## cubic InO6Pb2Ta in Fm-3m, no. 225
HSE results
theoretical minimum direct band gap: 3.74 eV